Compound, Space group, Functional, Result
AuI5Mg2, C2/m, r²SCAN, magnetic moment 0.00 μB/atom
AgBeGaTe3, Cm, r²SCAN+rVV10, formation energy -0.31 eV/atom